First-principles data

Calculations on fluorite calcium fluoride with DFT-PBEsol (remark: doubtful) yield an average nearest-neighbor distance ⟨dNN⟩ of 2.349 Å. Calculations on tetragonal ordered GaP₀.₅As₀.₅ (space group I4̄2d) (on the lattice of In2PAs) with DFT-PBEsol yield an average nearest-neighbor distance ⟨dNN⟩ of 2.570 Å and a ⟨dNN⟩ (Ga site, 4-fold coordination) of 2.591 Å.